DFT results

Task: estimate the r2SCAN result for an O atom (bonded to 1 Ga and 2 Zn; 3.57 Å from the defect) at interstitial H (charge -1; as a hydroxyl; nearest metals Ga at 2.4 Å, Zn at 2.5 Å, Ga at 2.6 Å, Zn at 2.6 Å and Zn at 3.0 Å) in low-density a-InGaZnO4 (ρ = 5.24 g/cm³) (remark: not checked against measurements; a learned potential made the glass; metals trap two of the electrons, and in HSE06 such forms are almost never as stable as charge +1; includes a lasting rearrangement of the glass; without the cell's charged background, about 0.2 eV higher per unit of positive charge; with the core hole its sign may differ).
Answer: initial-state ΔBE(O 1s) vs. the O mean in the defect-free film 0.05 eV and O 1s BE shift (initial state only, same atom, defective minus pristine) 0.13 eV